Within RPBE at r²SCAN's lattice, interstitial N in monoclinic HfO2 (space group P21/c) (charge +1, C1 symmetry) is found to have a bond length N-O (the shortest at the defect) of 1.476 Å. the gas-phase reaction Pt(acac)2 + NH3 → Pt(NH2)(acac) + Hacac (acac: acetylacetonato) was studied in CCSD(T)//PBE0-D3(BJ) (remark: not checked against measurements), where its reaction enthalpy at 298 K equals 163.3 kJ/mol. gaseous B(vinyl)2⁻ (triplet, anion of: divinylboron) was studied in ωB97X-D3(BJ), where its B-C distance (center to ligand) equals 1.460 Å and its C-B-C angle equals 178 degrees. an isolated neutral F–F atom pair (lowest electronic state found) was studied in scalar-relativistic r²SCAN, where its highest occupied orbital energy (0.3 Å apart) equals -5.38 eV, its highest occupied orbital energy (0.35 Å apart) equals -4.65 eV, its highest occupied orbital energy (0.4 Å apart) equals -4.09 eV, its highest occupied orbital energy (0.45 Å apart) equals -3.64 eV, its highest occupied orbital energy (0.5 Å apart) equals -2.62 eV and its highest occupied orbital energy (0.6 Å apart) equals -1.09 eV. a Pca2_1 Hf0.5Zr0.5O2 (001) slab in vacuum (6 cation layers) (polar axis c, Hf and Zr in alternate planes, with 3 H2O taken up on each face per 26 Å² cell, faces named by its polarization as cut) was studied in r²SCAN+rVV10 (remark: not checked against measurements; the film left that phase as it relaxed, and what it became depends on the search), where its mean bond length of O bound to 4 cations (at the polarization's positive face) equals 2.23 Å, its mean Bader charge of O bound to 4 cations (at the polarization's positive face) equals -1.33 e, its mean bond length of OH bound to 2 cations (at the polarization's positive face) equals 2.21 Å, its mean Bader charge of OH bound to 2 cations (at the polarization's positive face) equals -0.68 e and its mean Bader charge of H2O bound to no cations (at the polarization's positive face) equals -0.01 e. Within detailed balance with unit sticking on r²SCAN+rVV10//rev-vdW-DF2, Ni(iPr-dad)2 adsorbed on Ni(111) (iPr-dad: 1,4-diisopropyl-1,4-diazabutadiene) (remark: the same calculation in rev-vdW-DF2 missed its lab check on binding energies) is found to have a log10 of the desorption rate constant in s⁻¹ (200 °C) of -10.3, a log10 of the desorption rate constant in s⁻¹ (300 °C) of -4.9 and a log10 of the desorption rate constant in s⁻¹ (400 °C) of -1.2. Within vdW-DF2, the O3 + bare TiN(111) (Ti-terminated) system (coverage 1.08 per nm², reacted: split into 3 × O (on Ti), 2 O-O bonds opened) is found to have a shortest bond from adsorbate O to surface Ti of 1.96 Å. gaseous FeF2(CO)4⁺ (cation of: tetracarbonyldifluoroiron) was studied in ωB97M-V//ωB97X-D3(BJ) (remark: a ground state's spin is unsure), where its ground-state spin multiplicity equals 6. Within r²SCAN on r²SCAN+rVV10 geometries, a Si atom (bonded to 4 Br) of intact adsorbed SiBr4 on clean NiSi(010) surface (indexed in Pnma with b as the shortest axis) (coverage 0.89 per nm²) (remark: the thin slab distorts; the surface is metastable, as it has a lower form; at best metastable, as a reacted form is lower) is found to have a Bader charge of Si (ground state) of 2.53 e, a Bader charge of Si (with the core hole, counting its charge) of 1.13 e and an adsorbate's gain of Bader electrons with the core hole (which overstates the charge transfer) of 1.02. Within LAK on r²SCAN geometries, a Zn atom (neighbours O at 1.90, 1.91, 2.05 and 2.07 Å; nearest metal Ga at 2.81 Å; 2.26 Å from the defect) at an O vacancy (charge +1; the missing O was bonded to 1 Ga and 2 Zn; nearest metals Ga at 1.6 Å, Zn at 1.8 Å, Zn at 2.3 Å, Ga at 3.1 Å and Ga at 3.5 Å) in amorphous gallium-zinc oxide (1:1 Ga:Zn) (remark: a learned potential made the glass; this form is never the stable one in HSE06) is found to have a net s spin on the atom (in its PAW sphere) of -0.003 electrons, a net p spin on the atom (in its PAW sphere) of -0.002 electrons and a net d spin on the atom (in its PAW sphere) of 0.009 electrons. one Al atom on free-standing pristine graphene, at 2% biaxial tension was studied in HSE06+rVV10 on r²SCAN+rVV10 geometries (remark: not checked against measurements), where its barrier to pass through the sheet from where it lands equals 8.73 eV. Within B3LYP-D4/C-PCM, the third intermediate in the aqueous cleavage of the Si-Si bond of SiH2(OH)-SiF3 (a cluster model of silicon) by F⁻ (3 further explicit waters, etchant at 1 mol/L, associative path; at this point: with the bond broken and a new group on the center) is found to have a Si-Si distance (bond to the leaving group) of 5.055 Å, a Si-F distance (new bond) of 1.681 Å and an angle between the new bond and the bond to the leaving group of 140 degrees. Within rev-vdW-DF2, the reaction SiN(C(CH3)(NCH3))(CH3)* → Me-amd* + Si* on Si-terminated CoSi2(111) (Me-amd: N,N'-dimethylacetamidinate) (remark: not checked against measurements) is found to have a reaction energy (each species adsorbed separately) of 0.47 eV. Within optB88-vdW//rev-vdW-DF2, CCHCHC on Rh(111) with 3.0 preadsorbed I atoms per nm² (1.01 nm² cell) (remark: the same calculation in rev-vdW-DF2 missed its lab check on clean surfaces) is found to have a formation energy (against CH4(g) and H2(g)) of 4.30 eV and a change in adsorption energy from the clean surface (positive if weaker) of 0.17 eV. Within PBEsol on r²SCAN geometries, B_Al at the (0001) I2 stacking fault in aluminium nitride (space group P63mc) (charge 0) (remark: not checked against measurements) is found to have a segregation energy (on the site nearest the fault plane, negative if bound) of 0.089 eV and a segregation energy (on the lowest site near the fault, negative if bound) of -0.004 eV. Within r²SCAN+rVV10, the reaction AsCl3(g) → AsCl2* + Cl* (dissociative adsorption) at two bonded surface atoms (bare Ge and bare Ge) on H-covered Ge(110) surface, apart from the reacting sites (1.36 nm² cell) (remark: this method missed its lab check on barriers) is found to have an activation barrier (from the adsorbed state) of 0.08 eV, a transition-state energy (relative to the separated reactants) of -0.48 eV, a reverse barrier of 1.66 eV and an overall barrier (largest rise from any state to a later one) of 0.08 eV.